* BaGd2S4 [Pnma]: r2SCAN+rVV10 mean Bader charge (Ba) 1.48 e, mean Bader charge (Gd) 1.94 e, mean Bader charge (S) -1.34 e
* cesium sodium vanadium fluoride Cs2NaVF6 [C2/m]: r2SCAN+U mean Bader charge (Cs) 0.92 e, mean Bader charge (Na) 0.90 e, mean Bader charge (V) 2.10 e, mean Bader charge (F) -0.81 e
* Mn2TaSe6 [C2/m]: r2SCAN+rVV10 mean Bader charge (Mn) 1.16 e, mean Bader charge (Ta) 1.87 e, mean Bader charge (Se) -0.70 e
* AgAl [Pmmn]: r2SCAN meta-GGA mean Bader charge (Ag) -0.79 e, mean Bader charge (Al) 0.79 e
* PtHI [Ama2]: r2SCAN+rVV10 mean Bader charge (Pt) 0.06 e, mean Bader charge (H) -0.02 e, mean Bader charge (I) -0.04 e
* silver scandium tin selenide AgScSnSe4 [Imma]: r2SCAN+rVV10 mean Bader charge (Ag) 0.37 e, mean Bader charge (Sc) 1.82 e, mean Bader charge (Sn) 1.38 e, mean Bader charge (Se) -0.89 e
* hafnium zirconium palladium silicide Hf2ZrPd4Si4 [Immm]: r2SCAN meta-GGA mean Bader charge (Hf) 1.71 e, mean Bader charge (Zr) 1.56 e, mean Bader charge (Pd) -0.96 e, mean Bader charge (Si) -0.28 e
* abhurite (Sn21O6(OH)14Cl16): r2SCAN meta-GGA mean Bader charge (Sn) 1.40 e, mean Bader charge (O) -1.30 e, mean Bader charge (H) 0.60 e, mean Bader charge (Cl) -0.73 e
* Ba-Pt-Cu compound Ba8Pt3Cu [R-3m]: r2SCAN+rVV10 mean Bader charge (Ba) 0.84 e, mean Bader charge (Pt) -1.79 e, mean Bader charge (Cu) -1.35 e
* body-centered cubic Pd: r2SCAN meta-GGA mean Bader charge (Pd) 0.00 e
* Hf-Pd-Zn compound Hf2Pd9Zn [P4/mmm]: r2SCAN meta-GGA mean Bader charge (Hf) 1.85 e, mean Bader charge (Pd) -0.47 e, mean Bader charge (Zn) 0.52 e
* Hf-Rh-Al compound Hf2Rh2Al [Immm]: r2SCAN meta-GGA mean Bader charge (Hf) 1.59 e, mean Bader charge (Rh) -2.34 e, mean Bader charge (Al) 1.51 e
* La2Ni2Al [C2/c]: r2SCAN meta-GGA mean Bader charge (La) 1.15 e, mean Bader charge (Ni) -1.24 e, mean Bader charge (Al) 0.20 e
* Ag3SbSe3 [P2_1/c]: r2SCAN meta-GGA mean Bader charge (Ag) 0.30 e, mean Bader charge (Sb) 0.95 e, mean Bader charge (Se) -0.62 e
* BaNbO2(AsO4) [P2_1/c]: r2SCAN meta-GGA mean Bader charge (Ba) 1.71 e, mean Bader charge (Nb) 2.81 e, mean Bader charge (As) 2.83 e, mean Bader charge (O) -1.22 e
* Ca3(AsO4)2 [R-3m]: r2SCAN meta-GGA mean Bader charge (Ca) 1.66 e, mean Bader charge (As) 2.83 e, mean Bader charge (O) -1.33 e
* barium lead telluride BaPb3Te4 [Cmmm]: r2SCAN+rVV10 mean Bader charge (Ba) 1.37 e, mean Bader charge (Pb) 0.79 e, mean Bader charge (Te) -0.94 e
* C24H22Cl2N4O6 [P-1]: r2SCAN+rVV10 mean Bader charge (C) 0.40 e, mean Bader charge (H) 0.16 e, mean Bader charge (O) -1.18 e, mean Bader charge (N) -1.36 e, mean Bader charge (Cl) -0.26 e
* Y4SiN3 [P6_3/mmc]: r2SCAN meta-GGA mean Bader charge (Y) 1.84 e, mean Bader charge (Si) -1.39 e, mean Bader charge (N) -1.99 e
* rubidium zirconium sulfide Rb3ZrS3 [C2/m]: r2SCAN+rVV10 mean Bader charge (Rb) 0.80 e, mean Bader charge (Zr) 1.73 e, mean Bader charge (S) -1.38 e
* Au-Ag-Ga compound Au2AgGa [P2_1/c]: r2SCAN meta-GGA mean Bader charge (Au) -0.41 e, mean Bader charge (Ag) 0.18 e, mean Bader charge (Ga) 0.64 e
* cesium lithium zirconium chloride CsLiZrCl6 [P-31c]: r2SCAN+rVV10 mean Bader charge (Cs) 0.90 e, mean Bader charge (Li) 0.91 e, mean Bader charge (Zr) 2.47 e, mean Bader charge (Cl) -0.71 e
* Mg-Pd-In compound Mg6PdIn2 [P-62m]: r2SCAN meta-GGA mean Bader charge (Mg) 1.43 e, mean Bader charge (Pd) -3.76 e, mean Bader charge (In) -2.40 e
* LiRh [P-6m2]: r2SCAN meta-GGA mean Bader charge (Li) 0.84 e, mean Bader charge (Rh) -0.84 e
* C26H26O8 [P-1]: r2SCAN+rVV10 mean Bader charge (C) 0.22 e, mean Bader charge (H) 0.15 e, mean Bader charge (O) -1.21 e
* SrMo2Ge2C [P4/mmm]: r2SCAN meta-GGA mean Bader charge (Sr) 1.38 e, mean Bader charge (Mo) 0.75 e, mean Bader charge (Ge) -0.70 e, mean Bader charge (C) -1.46 e
* Cs2RbPuCl6 [P21/c]: r2SCAN+U mean Bader charge (Cs) 0.89 e, mean Bader charge (Rb) 0.87 e, mean Bader charge (Pu) 2.06 e, mean Bader charge (Cl) -0.78 e
* Li2AgP4O12 [P-1]: r2SCAN meta-GGA mean Bader charge (Li) 0.92 e, mean Bader charge (Ag) 1.12 e, mean Bader charge (P) 3.88 e, mean Bader charge (O) -1.54 e
* spinel ZnCo2O4: r2SCAN+U mean Bader charge (Zn) 1.34 e, mean Bader charge (Co) 1.51 e, mean Bader charge (O) -1.09 e
* SrRu3Sn6 [Cmcm]: r2SCAN meta-GGA mean Bader charge (Sr) 1.41 e, mean Bader charge (Ru) -0.73 e, mean Bader charge (Sn) 0.13 e
* thulium sulfide Tm5S7 [C2/m]: r2SCAN meta-GGA mean Bader charge (Tm) 1.93 e, mean Bader charge (S) -1.38 e
* sodium neodymium promethium sulfide Na3NdPm2S6 [C2/m]: r2SCAN meta-GGA mean Bader charge (Na) 0.87 e, mean Bader charge (Nd) 1.96 e, mean Bader charge (Pm) 1.95 e, mean Bader charge (S) -1.41 e